Simulation summary

lithium indium oxide (LiInO$_2$) [P4/mmm], pressurized to 15 GPa; rev-vdW-DF2; min. optical phonon freq. at Γ (imag. as negative) -391.4 cm-1
ScAu$_2$FeO$_4$ [P$\bar{3}$m1]; MACE-MPA-0 (machine-learned potential) (remark: not the ground state); bulk modulus K 130 GPa
ZrSiCSn [P3m1]; PET-MAD-S 1.6 (machine-learned potential) (remark: without LO-TO splitting); highest optical phonon frequency at Γ 835 cm-1
Mg$_4$CuGaO$_6$ [P2/m], pressurized to 4 GPa; HSE06; theoretical direct gap E$_g$,dir 2.301 eV
KLaZr2O6 [Pmm2], on the lattice of KLaTi2O6; PBE; min. optical phonon freq. at Γ (imag. as negative) 42.69 cm-1; direction-averaged optical dielectric constant 4.747; n$_∞$ (orientational average) 2.179
lanthanum titanium trioxide (LaTiO$_3$) [P3m1]; PBEsol; density ρ 6.069 g/cm³; average nearest-neighbour interatomic distance 2.148 Å; a-axis lattice constant 3.627 Å; c-axis lattice parameter 5.637 Å; average distance from the Ti site to its 4 nearest neighbors 2.061 Å
InBAsSb [R3m]; LDA; Debye temperature derived from elastic moduli 318.4 K
NbW [Cmmm]; PW91; cell volume per atom 17 A^3/atom